Within r2SCAN+rVV10, HfCl4 adsorbed on native oxide of tungsten, modeled as amorphous WO3 with 4.1 OH per nm² (in-plane cell area 1.46 nm²) (remark: not checked against measurements; one patch of a glass that a learned potential made) is found to have an E_ads of the molecule (negative = bound) of -1.28 eV.
Within r2SCAN+rVV10, bis(ethylcyclopentadienyl)ruthenium adsorbed on a full inhibitor layer of ethanol (bound by EtOH → C2H5O* + ½ H2; 6.7 per nm²), less one molecule per cell, on clean tungsten (110) surface (in-plane cell area 1.48 nm²) (remark: not checked against measurements; the reference layer relaxed to a lower form) is found to have an E_ads of the molecule (negative = bound) of -0.61 eV.